Simulation summary

Compound  Space group  Functional  Result
SrYIr4  #216  DFT-r2SCAN  unscreened free-electron (Drude) plasma energy 3.39 eV; energy of the lowest plasmon mode 7.09 eV; plasmonic FOM (−Re ε/Im ε) at 633 nm 0.43; percentage of solar radiation absorbed by an opaque slab 32 %; light transmittance τ_v of a 10 nm layer 15 %; average interband ε₂ between 800 and 2500 nm 56
ordered K0.25Na0.75AlGeO4  #4  DFT-r2SCAN  average Bader charge of K 0.88 e; average Bader charge of Na 0.90 e; average Bader charge of Al 2.57 e; average Bader charge of Ge 2.51 e; average Bader charge of O -1.49 e